Simulation summary

CsH4I3 [C2/m] / r2SCAN+rVV10 shifted to the HSE06 gap / n(589 nm) at 31° from c: 1.71 / refractive index for 589 nm light polarised parallel to the b-axis: 1.78 / refractive index n at 46° from [100] (λ = 589 nm): 3.77
RhPdCu [P4/nmm] / DFT-r2SCAN / partial DOS of Rh 4d states at E_F per eV and Rh atom: 1.70 / partial DOS of Pd 4d states at E_F per eV and Pd atom: 0.83 / partial DOS of Cu 3d states at E_F per eV and Cu atom: 0.40
Mg2GaSbN4 [Pmn21] / DFT-r2SCAN / C44: 75.2 GPa / C55: 64.6 GPa / C66: 60.8 GPa
Rh2ZnB2 [I4/mmm] / DFT-r2SCAN / plasma frequency: 3.52 eV / v_F,rms: 4.69 ×10⁵ m/s / λ × ρ_0: 20.2 ×10⁻¹⁶ Ω m² / smallest intraband plasma frequency: 2.02 eV / largest intraband plasma frequency: 4.07 eV / electrical resistivity times electron mean free path (ρ·λ) for transport along the best axis: 15.5 ×10⁻¹⁶ Ω m²